DFT results

## KYS2 (space group R-3m)
GLLB-SC results
harmonic mean of the directional hole effective masses: 0.699 m_0

## Na5AuO2S (space group P4/mmm), (001) plane strained biaxially by -1.6%
PET-OMAD-S (machine-learned potential) results
average volume per atom: 18.9 Å3/atom

## Ag3Pt (space group Pm-3m)
LAK results
remark: doubtful
D(E) averaged from about 0.2 eV below to about 0.2 eV above EF: 0.249 states/eV per atom

## Fe3Ni5Zn2 (space group P4/mmm)
PBE results
lattice parameter along the a axis: 2.582 Å
length of lattice vector c: 17.47 Å
mass density: 8.435 g/cm³
mean nearest-neighbour distance: 2.516 Å
shortest Zn–neighbor distance in the first coordination shell: 2.551 Å
distance from Zn to its farthest first-shell neighbor: 2.582 Å